First-principles data

[PBEsol] AgAs₂CuS₂ (Pmn2₁), -1.5% uniaxial strain along [100]: unit cell dimension a = 3.752 Å, b-axis lattice constant = 11.71 Å, c-axis lattice parameter = 5.641 Å, theoretical density = 5.167 g/cm3, average nearest-neighbor distance ⟨d_NN⟩ = 2.299 Å, shortest center-to-vertex distance in the Ag coordination polyhedron = 2.464 Å
[r2SCAN+D3(BJ)] B₃InN₄ (Imm2), at 3 GPa: unit cell dimension a = 2.672 Å, b-axis lattice constant = 12.42 Å, c-axis lattice parameter = 5.083 Å, theoretical density = 4.004 g/cm3, average nearest-neighbor distance ⟨d_NN⟩ = 1.518 Å, In-site bond length averaged over the 3 nearest neighbours = 1.872 Å
[r2SCAN] Ba2TaIrO6 (P4/mmm), +3% biaxial strain in the (001) plane: unit cell dimension a = 4.232 Å, c-axis lattice parameter = 7.935 Å, theoretical density = 8.691 g/cm3, average nearest-neighbor distance ⟨d_NN⟩ = 2.184 Å, shortest center-to-vertex distance in the Ta coordination polyhedron = 1.922 Å, distance from Ta to its farthest first-shell neighbor = 2.116 Å
[PBE] CoNi3Si8 (Pm-3m): unit cell dimension a = 5.407 Å, theoretical density = 4.828 g/cm3, average nearest-neighbor distance ⟨d_NN⟩ = 2.329 Å